Simulation summary

Mg10Zn3In3 in P-62m | r²SCAN | mean Mg Bader volume: 8.8 Å³ | mean Zn Bader volume: 37.6 Å³ | mean In Bader volume: 46.2 Å³
Cu2CoCl4 in I-42m, tetragonal | r2SCAN+U | mean Cu Bader volume: 14.6 Å³ | mean Co Bader volume: 12.9 Å³ | mean Cl Bader volume: 27.2 Å³
KHf2(PO4)3 in R-3c | r²SCAN | mean K Bader volume: 21.2 Å³ | mean Hf Bader volume: 9.9 Å³ | mean P Bader volume: 2.7 Å³ | mean O Bader volume: 17.1 Å³
KLiCu2Cl4 in I222 | r2SCAN+rVV10 | mean K Bader volume: 20.3 Å³ | mean Li Bader volume: 3.6 Å³ | mean Cu Bader volume: 16.3 Å³ | mean Cl Bader volume: 30.4 Å³
CrNi8Ir2 in C2/m, monoclinic | r²SCAN | mean Cr Bader volume: 9.9 Å³ | mean Ni Bader volume: 10.7 Å³ | mean Ir Bader volume: 15.4 Å³
KPbBiSe3 in P2_1/m, monoclinic | r2SCAN+rVV10 | mean K Bader volume: 21.1 Å³ | mean Pb Bader volume: 27.1 Å³ | mean Bi Bader volume: 24.0 Å³ | mean Se Bader volume: 35.5 Å³
Zr2P in Cmmm, orthorhombic | r²SCAN | mean Zr Bader volume: 17.2 Å³ | mean P Bader volume: 22.7 Å³
LiCuIn2Te4 in I-4 | r2SCAN+rVV10 | mean Li Bader volume: 3.9 Å³ | mean Cu Bader volume: 17.3 Å³ | mean In Bader volume: 24.6 Å³ | mean Te Bader volume: 44.5 Å³
GdMgIn in P-62m, hexagonal | r²SCAN | mean Gd Bader volume: 22.1 Å³ | mean Mg Bader volume: 9.0 Å³ | mean In Bader volume: 46.8 Å³
C6H6CrN4S2 in P212121 | r2SCAN+rVV10 | mean Cr Bader volume: 10.5 Å³ | mean C Bader volume: 10.2 Å³ | mean N Bader volume: 19.0 Å³ | mean H Bader volume: 6.0 Å³ | mean S Bader volume: 29.4 Å³
ordered Ba0.75Sr0.25MoO4 in P1, triclinic | r²SCAN | mean Ba Bader volume: 23.6 Å³ | mean Sr Bader volume: 17.2 Å³ | mean Mo Bader volume: 10.4 Å³ | mean O Bader volume: 16.2 Å³
Fe4Ge in I4/m, tetragonal | r²SCAN | mean Fe Bader volume: 11.5 Å³ | mean Ge Bader volume: 14.9 Å³
YZrCu in C2/m, monoclinic | r²SCAN | mean Y Bader volume: 17.5 Å³ | mean Zr Bader volume: 24.4 Å³ | mean Cu Bader volume: 23.8 Å³
K2LaPaTe4 in P2/m, monoclinic | r2SCAN+rVV10 | mean K Bader volume: 22.3 Å³ | mean La Bader volume: 23.9 Å³ | mean Pa Bader volume: 25.1 Å³ | mean Te Bader volume: 50.8 Å³
Na2Pd3O4 in Immm, orthorhombic | r²SCAN | mean Na Bader volume: 7.8 Å³ | mean Pd Bader volume: 15.9 Å³ | mean O Bader volume: 11.6 Å³
Na4Sn4(C2O4)3F6 in P-1 | r²SCAN | mean Na Bader volume: 8.7 Å³ | mean Sn Bader volume: 22.8 Å³ | mean C Bader volume: 4.7 Å³ | mean O Bader volume: 15.7 Å³ | mean F Bader volume: 16.5 Å³
SrCaCo in C2/m | r2SCAN+rVV10 | mean Sr Bader volume: 32.9 Å³ | mean Ca Bader volume: 29.2 Å³ | mean Co Bader volume: 39.7 Å³
C9H14CdN3NaO10 in P-1, triclinic | r2SCAN+rVV10 | mean Na Bader volume: 8.9 Å³ | mean Cd Bader volume: 16.4 Å³ | mean C Bader volume: 5.9 Å³ | mean O Bader volume: 17.2 Å³ | mean N Bader volume: 11.1 Å³ | mean H Bader volume: 4.1 Å³
zinc sulfide in P3m1, trigonal | r²SCAN | mean Zn Bader volume: 13.1 Å³ | mean S Bader volume: 26.0 Å³
Sc3Ni4Sn4 in Immm, orthorhombic | r²SCAN | mean Sc Bader volume: 11.9 Å³ | mean Ni Bader volume: 16.7 Å³ | mean Sn Bader volume: 23.9 Å³
Y2Ir3Ge4 in Cmce, orthorhombic | r²SCAN | mean Y Bader volume: 14.6 Å³ | mean Ir Bader volume: 21.0 Å³ | mean Ge Bader volume: 16.1 Å³
Hf5ZnSb3 in P63/mcm | r²SCAN | mean Hf Bader volume: 16.1 Å³ | mean Zn Bader volume: 18.5 Å³ | mean Sb Bader volume: 27.8 Å³
Sr3Rh2Au2Ge4 in Immm, orthorhombic | r²SCAN | mean Sr Bader volume: 18.4 Å³ | mean Rh Bader volume: 20.7 Å³ | mean Au Bader volume: 29.4 Å³ | mean Ge Bader volume: 21.4 Å³
La2Rh4ZnP3 in P-4m2, tetragonal | r²SCAN | mean La Bader volume: 19.6 Å³ | mean Rh Bader volume: 17.6 Å³ | mean Zn Bader volume: 12.3 Å³ | mean P Bader volume: 16.3 Å³